DFT results

Formula, Case, Method, Remark, "⟨φ⟩_2 − ⟨φ⟩_1 (layer averages of the electrostatic potential at the atoms, numbered from the lowest layer) [mV]", Number of electrons transferred per unit area from layer 1 to layer 2 above it [×10¹² cm⁻²], "⟨φ⟩_3 − ⟨φ⟩_2 (layer averages of the electrostatic potential at the atoms, numbered from the lowest layer) [mV]", Number of electrons transferred per unit area from layer 2 to layer 3 above it [×10¹² cm⁻²], "⟨φ⟩_4 − ⟨φ⟩_3 (layer averages of the electrostatic potential at the atoms, numbered from the lowest layer) [mV]", Number of electrons transferred per unit area from layer 3 to layer 4 above it [×10¹² cm⁻²]
5-layer stack of MoS2 in AbA BcB CbC BcB CaC stacking, "registry given bottom first, anions in caps", r2SCAN+rVV10, not checked against measurements, -47.4, 1.70, -0.9, -0.02, 0.0, -0.03